r2SCAN+rVV10 gives wurtzite Al0.67Sc0.33N with Be on 2.08% of the cation sites and O on 2.08% of the anion sites (stress-free, one quasi-random Al31Sc16BeN47O cell, uniform polarization reversal through the layered hexagonal structure) (remark: this method missed its lab check; real films switch at far lower fields) an Ec,int from the path's maximum slope, forward direction of 12.1 MV/cm and an intrinsic switching field from the maximum slope of the energy path, backward of 13.0 MV/cm.

DFT-LDA gives Pca2₁ Hf₀.₅Zr₀.₅O₂ with 3.12% Cd on cation sites, compensated by vacancies on 1.56% of O sites (σ = 0, Zr₁₆Hf₁₅CdO₆₃ SQS (one configuration), homogeneous P reversal through Pbcm, O anions traversing the metal planes) (remark: the same calculation in r2SCAN+rVV10 missed its lab check; real films switch at far lower fields) an Ec,int from the path's maximum slope, forward direction of 16.7 MV/cm and an intrinsic switching field from the maximum slope of the energy path, backward of 16.7 MV/cm.

r2SCAN+rVV10 gives polar orthorhombic ZrO₂ (space group Pca2_1) with 3.12% of the cations replaced by Gd and 1.56% of the anions replaced by F (zero stress, single Zr₃₁GdO₆₃F SQS cell, homogeneous polarization switching with polar and spacer layers interchanged) (remark: this method missed its lab check; real films switch at far lower fields) an Ec,int from the path's maximum slope, forward direction of 10.1 MV/cm and an intrinsic switching field from the maximum slope of the energy path, backward of 8.4 MV/cm.

r2SCAN+rVV10 predicts that Pca2₁ Hf₀.₅Zr₀.₅O₂ with 6.25% La on cation sites, compensated by vacancies on 1.56% of O sites (Hf₁₅Zr₁₅La₂O₆₃ SQS (one configuration), (111) film strained biaxially by 0%, collective polarization reversal, o-t-o path) (remark: this method missed its lab check; the tetragonal structure is distorted; real films switch at far lower fields) has an Ec,int from the path's maximum slope, forward direction of 18.4 MV/cm and an intrinsic switching field from the maximum slope of the energy path, backward of 10.9 MV/cm.